DFT results

formula  case  method  remark  log10 of the reaction rate per bond in 1/s from the Eyring equation at 80 °C with 1 M etchant
Si–Si backbond rupture by OH⁻ in an aqueous medium at a Si(100) site modeled as SiH2-Si on an edge of a Si10 cage with H termination  3 additional explicit water molecules, 1 M etchant, associative mechanism  LC-ωPBE-D3(BJ)/SMD//B3LYP-D4  this method missed its lab check; the change with temperature is unreliable  1.3